First-principles data

clean copper (111) surface, ordered monolayer of the phosphonic acid C6H7O3P (R-PO(OH)2 → RPO3H* + ½ H2, R = phenyl), 2-molecule cell, 4.55 molecules/nm² by optB88-vdW on rev-vdW-DF2 geometries (remark: not checked against measurements; noisy by about 0.05 eV) -> substrate work function before coating 5.09 eV